Computed values

[r2SCAN+rVV10] Pd1 Ta1 (P4/nmm) (remark: doubtful: it includes the strain energy of another functional's geometry): ΔH_f = -0.38 eV atom⁻¹
[GGA-PBEsol] As1 Bi1 Ca1 O6 (P312): ΔH_f = -1.60 eV atom⁻¹
[DFT-LDA] Ru1 Sc1 Zr1 (Pmmm) (remark: doubtful: it includes the strain energy of another functional's geometry): ΔH_f = -0.39 eV atom⁻¹
[r2SCAN-L] Ge2 Nb2 Si1 Ti3 Zr1 (Amm2) (remark: doubtful: it includes the strain energy of another functional's geometry): ΔH_f = -0.67 eV atom⁻¹
[r²SCAN] Au1 Ca8 Pd5 Zn2 (Fmm2), 33% unlike-species pairs, Fmm2 ordering: ΔH_f = -0.63 eV atom⁻¹
[N12] rock salt SrO: ΔH_f = -2.62 eV atom⁻¹ [expt.: formation enthalpy = -592 kJ/mol (NaCl type, 298 K)]
[r²SCAN] Al1 Hf3 P1 (Cmcm): ΔH_f = -0.71 eV atom⁻¹
[SevenNet-0 (machine-learned potential)] Ba4SrCdN2Bi2 (Cmmm): ΔH_f = -0.73 eV atom⁻¹
[r²SCAN] Sc3RhGaAl2SnGe (Imm2): ΔH_f = -0.82 eV atom⁻¹
[SevenNet-l3i5 (machine-learned potential)] Co2 Ga2 Ir1 Mn2 Pd1 (P4̄m2): ΔH_f = -0.32 eV atom⁻¹
[r2SCAN-L] Co1 Cu1 Rh1 Ti1 (F4̄3m): ΔH_f = -0.31 eV atom⁻¹
[BLYP] Cs1 La1 Se1 Te1 (R3m): ΔH_f = -1.75 eV atom⁻¹
[GGA-PBEsol] Sc2C2N4O (C2/c): ΔH_f = -1.20 eV atom⁻¹
[HSE] In1 Li1 Zr4 (Cmmm): ΔH_f = -0.10 eV atom⁻¹
[MACE-MPA-0 (machine-learned potential)] Fe6 Ge1 Zn1 (P4/mmm): ΔH_f = -0.02 eV atom⁻¹
[GGA-PBEsol] Au1 Co3 Hf4 (Pm): ΔH_f = -0.41 eV atom⁻¹
[SevenNet-0 (machine-learned potential)] Ca2 O6 Sc1 Ta1 (P4/mmm): ΔH_f = -3.10 eV atom⁻¹
[r2SCAN+SOC] Ir1 V7 (Im3̄m): ΔH_f = -0.30 eV atom⁻¹
[GGA-PBEsol] Ge1 Pb5 Sn2 (Imm2): ΔH_f = 0.26 eV atom⁻¹
[GGA-PBEsol] Be1 Cd4 S5 (R3m): ΔH_f = -0.62 eV atom⁻¹
[rev-vdW-DF2] Cd1 Se1 Sn1 Te1 (P6₃mc): ΔH_f = -0.27 eV atom⁻¹
[optB86b-vdW] NiAgCu2 (P2/m): ΔH_f = 0.14 eV atom⁻¹
[MS-PBEl] Al1 Mn6 Ni1 (Pm3̄) (remark: doubtful: it includes the strain energy of another functional's geometry): ΔH_f = 0.20 eV atom⁻¹
[r²SCAN] Ir4 Mn1 Mo3 (Cmmm) (remark: doubtful): ΔH_f = -0.29 eV atom⁻¹
[GGA-PBEsol] Ir2 Ti1 (Cmmm): ΔH_f = -0.79 eV atom⁻¹
[r²SCAN] Ge1 Hf1 Si2 W2 (Amm2): ΔH_f = 0.11 eV atom⁻¹
[HSE] Mo3 Nb3 W2 (Immm): ΔH_f = -0.13 eV atom⁻¹
[GGA-PBEsol] Cu6 Ge1 Se8 W1 (F4̄3m): ΔH_f = -0.27 eV atom⁻¹
[PET-OMat-S (machine-learned potential)] Ge2 Se2 Sn1 Te2 (C2/m) (remark: doubtful: it includes the strain energy of another functional's geometry): ΔH_f = -0.08 eV atom⁻¹
[MACE-MPA-0 (machine-learned potential)] Pd1 Si1 Ti1 (Pnma): ΔH_f = -0.85 eV atom⁻¹
[GGA-PBEsol] Be2 Hg3 S1 Se4 (R3m): ΔH_f = -0.31 eV atom⁻¹
[HSE06+D3(BJ)] Bi2S3 (P21/c) (remark: doubtful: it includes the strain energy of another functional's geometry): ΔH_f = -0.39 eV atom⁻¹ [expt.: Bi2S3 (bismuthinite, Pnma): formation enthalpy = -143.1 kJ/mol, or -0.2966 eV/atom]